r²SCAN run on Σ3 (111̄)/(1̄1̄5)[11̄0] asymmetric tilt boundary in a diamond-cubic C bicrystal (remark: not checked against measurements; a lower structure may exist; the boundary was relaxed in a higher electronic state) finished: work of separation per unit area = 7.33 J/m²